Calculated properties

crystal  symmetry  case  method  result
Ag3 Al5 Ba1  Cmcm, no. 63  -  revTPSS  ρ 5.34 g/cm^3; density of states at the Fermi energy 0.34 per eV per atom
ilmenite NiTiO3  -  -  r2SCAN+U  Λ50 (r2SCAN+U phonon BTE, 300 K) 65.4 nm; r2SCAN+U BTE 4ph share of heat-carrying phonon scattering at T = 300 K 4.0 %
N4 W1 Zr4  I4/m, no. 87  -  DFT (r2SCAN)  bulk modulus 254 GPa
SeF4  P212121  -  r2SCAN+D4  magnetic moment 0.00 μB per atom
(112)-oriented Cu2 Ge2 Y1 surface  I4/mmm, no. 139  -  r2SCAN+rVV10  vacuum work function 4.42 eV
Mn1 O6 Se2 Sr1  P2_1/c, no. 14  -  r2SCAN+U  ρ 4.14 g/cm^3; signed distance to the hull of all other phases (positive above) -5 meV per atom
Hf1 N8 Sc1 Ti6  Fm-3m, no. 225  spin-orbit: if heavy  the Boltzmann equation for a metal (on r2SCAN's electron-phonon coupling, with PBEsol's spin-orbit correction)  ρph(300 K) 22.81 uOhm cm; lowest principal value of ρe-ph at 300 K from r2SCAN with any correction for spin-orbit interaction 22.81 uOhm cm; ρ_max/ρ_min over directions (r2SCAN, SOC-corrected where applicable) 1.00; r2SCAN electron mean free path at 300 K, including any spin-orbit correction 3.3 nm; Drude momentum relaxation time of electrons at 300 K in r2SCAN, with any spin-orbit coupling correction included 4.7 fs; r2SCAN resistivity of a square wire of width 8 nm at 300 K, including any spin-orbit correction 28.3 uOhm cm
Na2 O2 Pb1  Pbcn, no. 60  -  r2SCAN+rVV10  theoretical band gap 2.76 eV